Calculated properties

Crystal, Symmetry, System, Functional, Remark, Result
bct Sn, I4/mmm, -, DFT-HSE06, -, density of states within about 0.2 eV of the Fermi level 0.476 states/eV per atom; mean Fermi velocity 17.01 10⁵ m/s
Ba2Zn2Al, Immm, -, DFT-PBEsol, -, density of states within about 0.2 eV of the Fermi level 0.684 states/eV per atom; shear modulus (Hill average) 16.70 GPa; Young's modulus (Hill average) 42.35 GPa; Poisson's ratio (Hill average) 0.268; longitudinal speed of sound in a polycrystal 3.239 km/s; transverse speed of sound in a polycrystal 1.824 km/s
Zr6PdIn, Pm-3, -, DFT-r2SCAN, -, density of states within about 0.2 eV of the Fermi level 1.111 states/eV per atom
In2Ga2Sb3As, P3m1, -, DFT (LDA), -, density of states within about 0.2 eV of the Fermi level 0.078 states/eV per atom
WTiRuNi, Pmmm, -, SCAN, -, density of states within about 0.2 eV of the Fermi level 0.832 states/eV per atom; mean Fermi velocity 4.497 10⁵ m/s
Ni3C, R-3c, "(10-10) biaxial strain, ε = -1%", DFT-PBEsol, -, "density of states within about 0.2 eV of the Fermi level 0.645 states/eV per atom; energy relative to the unstrained cell 1.526 meV/atom; mean in-plane stress, positive in tension -2.618 GPa"
MoAs, P-6m2, -, DFT-PBEsol, -, density of states within about 0.2 eV of the Fermi level 0.451 states/eV per atom; mean Fermi velocity 5.519 10⁵ m/s; shear modulus (Hill average) 116.1 GPa; Young's modulus (Hill average) 292.4 GPa; elastic constant C11 293.8 GPa; elastic constant C12 115.8 GPa
Mn3Pb, Fm-3m, -, DFT (LDA), not the ground state, density of states within about 0.2 eV of the Fermi level 1.581 states/eV per atom; mean Fermi velocity 1.992 10⁵ m/s; spin polarisation near the Fermi level -50.40 %; largest spin moment on one atom 3.238 μB
Hf4AsGaN2, P-6m2, with the lattice vectors of Hf4AuGaN2, DFT (LDA), -, density of states within about 0.2 eV of the Fermi level 0.373 states/eV per atom
La2Ni2SiP, P-6m2, -, DFT-HSE06, -, density of states within about 0.2 eV of the Fermi level 0.352 states/eV per atom
Sc2ZnIn, P4/mmm, -, DFT (LDA), -, density of states within about 0.2 eV of the Fermi level 0.752 states/eV per atom; mean Fermi velocity 2.667 10⁵ m/s
Mn6N, P-31m, -, r²SCAN+rVV10, -, density of states within about 0.2 eV of the Fermi level 1.002 states/eV per atom
Ti3Cu, Pm-3n, with the lattice vectors of Ti3Pd, vdW-DF-cx, "doubtful: the average over energy may be far from the value at the Fermi level itself, and can even change the other way", density of states within about 0.2 eV of the Fermi level 1.300 states/eV per atom
AgIr2Cu, P4/mmm, with the lattice vectors of RuIr2Cu, HSEsol, -, density of states within about 0.2 eV of the Fermi level 1.046 states/eV per atom; mean Fermi velocity 4.297 10⁵ m/s
Zr4N, Pm-3m, -, TM, -, density of states within about 0.2 eV of the Fermi level 0.877 states/eV per atom
CaPtMnSi2, I-4m2, -, r²SCAN+rVV10, -, density of states within about 0.2 eV of the Fermi level 0.397 states/eV per atom; spin polarisation near the Fermi level 30.45 %; largest spin moment on one atom 3.546 μB
MnIr8, I4/mmm, -, HSEsol, -, density of states within about 0.2 eV of the Fermi level 0.535 states/eV per atom; spin polarisation near the Fermi level -3.14 %; largest spin moment on one atom 3.849 μB
CaHf2Pt2, I4/mmm, -, MS-B86bl, -, density of states within about 0.2 eV of the Fermi level 0.495 states/eV per atom
HfCu2Al, P63/mmc, on the lattice of TiCu2Al, r²SCAN+D3(BJ)-ATM, -, density of states within about 0.2 eV of the Fermi level 0.266 states/eV per atom
Ti2CoP, Amm2, -, HISS, -, density of states within about 0.2 eV of the Fermi level 0.661 states/eV per atom; mean Fermi velocity 2.754 10⁵ m/s
Ti3Ir2AuGa2Al, Amm2, -, r²SCAN+SOC, -, density of states within about 0.2 eV of the Fermi level 0.436 states/eV per atom
Cu2AuIn, P4/mmm, -, LDA (VWN), -, density of states within about 0.2 eV of the Fermi level 0.268 states/eV per atom; mean Fermi velocity 11.08 10⁵ m/s
ReIn, P6/mmm, with the lattice vectors of MnIn, LAK, -, density of states within about 0.2 eV of the Fermi level 0.381 states/eV per atom
YTi2N3, P-3m1, with the lattice vectors of YZr2N3, HSE03+SOC, -, density of states within about 0.2 eV of the Fermi level 0.339 states/eV per atom
Ta3W2Nb, Cmm2, -, DFT-PBEsol, -, "density of states within about 0.2 eV of the Fermi level 0.922 states/eV per atom; shear modulus (Hill average) 81.20 GPa; Young's modulus (Hill average) 218.2 GPa; Drude plasma energy (mean over directions) 7.272 eV; resistivity times mean free path, ρλ (mean over directions) 6.069 10⁻¹⁶ Ω m²; Poisson's ratio (Hill average) 0.344"
RhPtNiAl3, P3m1, "under biaxial strain of -4.5% in the (0001) plane, other dimensions fixed", DFT-r2SCAN, -, "density of states within about 0.2 eV of the Fermi level 0.458 states/eV per atom; Drude plasma energy (mean over directions) 6.494 eV; Drude plasma energy (in the basal plane) 6.444 eV; Drude plasma energy (along c) 6.592 eV; resistivity times mean free path, ρλ (mean over directions) 8.608 10⁻¹⁶ Ω m²; resistivity times mean free path, ρλ (in the basal plane) 8.843 10⁻¹⁶ Ω m²"
Hf3TiPd2, P4mm, -, DFT (LDA), -, density of states within about 0.2 eV of the Fermi level 0.702 states/eV per atom
NbZrGe2As2, P4mm, with the lattice vectors of HfZrGe2As2, DFT-HSE06, -, density of states within about 0.2 eV of the Fermi level 0.213 states/eV per atom
Pt3Rh, Pm-3m, at 4 GPa, SCAN, -, density of states within about 0.2 eV of the Fermi level 1.617 states/eV per atom; mean Fermi velocity 3.529 10⁵ m/s
ZnCdO2, P4/mmm, "+3.6% [001] uniaxial strain, lateral dimensions fixed", DFT (LDA), -, density of states within about 0.2 eV of the Fermi level 0.087 states/eV per atom
CaMgLaGa, F-43m, -, DFT-HSE06, -, density of states within about 0.2 eV of the Fermi level 0.416 states/eV per atom; mean Fermi velocity 4.442 10⁵ m/s
HfTiS2Se2, C2/m, -, rVV10, -, density of states within about 0.2 eV of the Fermi level 0.124 states/eV per atom; shear modulus (Hill average) 24.84 GPa; Young's modulus (Hill average) 61.32 GPa; Poisson's ratio (Hill average) 0.234